Sc-doped tetragonal (P42/nmc) ZrO<sub>2</sub> with Sc on 12.5% of cation sites and compensating vacancies on 3.12% of O sites, lattice-matched to the polar phase's (111) plane under 0% biaxial strain, own minimum-energy orientation, cation disorder from a single Zr<sub>28</sub>Sc<sub>4</sub>O<sub>62</sub> SQS
functional: r2SCAN+rVV10
Sc effective coordination number: 6.3
mean bond length at Sc sites: 2.155 Å
Zr effective coordination number: 6.8
mean bond length at Zr sites: 2.158 Å
O effective coordination number: 3.5
mean bond length at O sites: 2.158 Å

Si(111), with one H on each top Si atom, etch step (*Si)2SiI2 + I2(g) → (*Si)SiI3 + *SiI (I2 breaking the Si-Si back bond; once the site has reacted with 1 HI), 1.15 nm² cell
functional: r2SCAN+rVV10
remark: its k-points omit Γ, so the gap may be too wide
highest occupied level of the slab relative to the vacuum level before reaction: -5.36 eV
lowest unoccupied level of the slab relative to the vacuum level before reaction: -3.89 eV

fivefold-coordinated site on GaF<sub>3</sub>(01-12), ligand transfer F* + NbCl5 → Cl* + NbFCl4, which hands Cl to a top Ga atom (originally bonded to 5 F), 2.01 nm² supercell
functional: ωB97M-V//r2SCAN+rVV10
remark: not checked against measurements; the ligand ends on another atom
reaction energy from the separated reactants to the separated products: -0.54 eV

O interstitial at the SiO<sub>2</sub>/Si<sub>0.75</sub>Ge<sub>0.25</sub>(001) interface (Si<sub>0.75</sub>Ge<sub>0.25</sub> strained to Si), 1.8-Å depth in Si<sub>0.75</sub>Ge<sub>0.25</sub> relative to interface 1, 2 Si first neighbours at q = 0 versus 2 at q = -2
functional: r²SCAN
remark: one site in one model; shallow levels aren't counted; the defect moves or rebonds away from this site
charge state stable throughout the band gap of Si<sub>0.75</sub>Ge<sub>0.25</sub>: 0.00 e